Computed values

Crystal, Space group, Case, Functional, Remark, Result
B1 magnesium monoxide, -, "H in an interstitial position complexed with a Li-on-Mg substitution (Hᵢ–Li_Mg), charge -1, spin 1/2, about C3v symmetry, nucleus: Mg with 6 O at 1.98 to 2.12 Å, 3.62 Å from the atom with the most spin, mean of 3 alike", DFT-HSE06, this charge is never the stable one, ²⁵Mg quadrupolar coupling constant CQ -6.89 MHz; quadrupolar asymmetry parameter ηQ 0.00; net unpaired spin inside the atomic Voronoi polyhedron 0.005 electrons; s-orbital spin population in the atom's PAW sphere 0.001 electrons; PAW-sphere p spin population of the atom 0.001 electrons; integrated d spin density inside the atomic PAW sphere 0.001 electrons
alpha-Al2O3, R-3c, "C on Al's site next to Mg on Al's site, charge +3, spin 3/2, about C1 symmetry, nucleus: Mg with 6 O at 1.94 to 2.11 Å, part of the defect, 3.57 Å from the atom with the most spin", PBEsol on HSE06 geometries, the ground state is unsure, ²⁵Mg quadrupolar coupling constant CQ 9.93 MHz; net unpaired spin inside the atomic Voronoi polyhedron 0.000 electrons